crystal & space group & theory & result \\
\hline
Bi3 K3 O8 Sn1 & R-3m & r2SCAN meta-GGA & minimum Sn–O interatomic distance 2.11 Å; minimum Bi–O interatomic distance 2.39 Å; minimum K–O interatomic distance 2.76 Å \\
Br3 Cl1 H2 U2 & P3m1 & r2SCAN+rVV10 & energy above hull (E_hull) 4 meV per atom; crystal binding energy relative to isolated atoms 4.26 eV atom⁻¹; crystal density 6.71 g/cm3; formation energy E_f calculated with spin–orbit coupling (SOC) -1.419 eV atom⁻¹ \\